DFT results

At the transition-state theory on HSE06-D3(BJ)//r2SCAN+rVV10 level, the reaction O-BCl(OH)* + H2O → O-B(OH)2* + HCl (co-reactant's ligand exchange; following O-H* + BCl3 → O-BCl2* + HCl and then O-BCl2* + H2O → O-BCl(OH)* + HCl; the grafted B is bonded to one O of the surface) on α-cristobalite SiO2(101) with 4.9 single silanols per nm² (1.63 nm² cell) (remark: r2SCAN+rVV10 missed its lab check on barriers) shows a log10 of the rate constant of crossing the barrier in s⁻¹ (from the adsorbed state, 300 °C) of 8.8 and a log10 of the rate constant of crossing the barrier in s⁻¹ (from the adsorbed state, 400 °C) of 9.3.

At the transition-state theory on rev-vdW-DF2//r2SCAN+rVV10 level, the reaction N-H* + TiCp(NMe2)3 → N-Ti(C5H5)(NMe2)2* + HNMe2 (first ligand exchange) on β-Si3N4(0001) (NH2: 6.0/nm², NH: 6.0/nm²) (1.50 nm² cell) (remark: r2SCAN+rVV10 missed its lab check on barriers) shows a log10 of the rate constant of crossing the barrier in s⁻¹ (from the adsorbed state, 100 °C) of -7.7, a log10 of the rate constant of crossing the barrier in s⁻¹ (from the adsorbed state, 200 °C) of -3.5, a log10 of the rate constant of crossing the barrier in s⁻¹ (from the adsorbed state, 300 °C) of -0.8 and a log10 of the rate constant of crossing the barrier in s⁻¹ (from the adsorbed state, 400 °C) of 1.0.